Simulation summary

[r2SCAN with semicore states] a-InGaZnO4 model prepared by cooling at 3 K/ps, no defects (remark: such values missed their lab check; a learned potential made the glass): mean size of the quadrupole coupling C_Q of ¹⁷O (mean over 8 quenched samples) = 3.64 MHz, mean size of the quadrupole coupling C_Q of ¹⁷O (lowest of 8 quenched samples) = 3.33 MHz, mean size of the quadrupole coupling C_Q of ¹⁷O (highest of 8 quenched samples) = 3.85 MHz, scatter (1σ) of the mean size of the quadrupole coupling C_Q of ¹⁷O (over 8 quenched samples) = 0.15 MHz, mean size of the quadrupole coupling C_Q of ⁶⁷Zn (mean over 8 quenched samples) = 22.4 MHz, mean size of the quadrupole coupling C_Q of ⁶⁷Zn (lowest of 8 quenched samples) = 21.3 MHz